Calculated properties

We ran PBE on a 2D form of SnCdBr6 and found that its E_vac − E_CBM is 5.19 eV.

When a 2D form of SnSSe (-2% equibiaxial in-plane strain) is calculated with PBEsol (remark: doubtful), the E_vac − E_CBM is 5.28 eV.

When a 2D form of GeBi2STe3 is calculated with LDA (remark: doubtful), the E_vac − E_CBM is 5.18 eV.

We ran r2SCAN on a sheet of GaTe and found that its E_vac − E_CBM is 3.70 eV.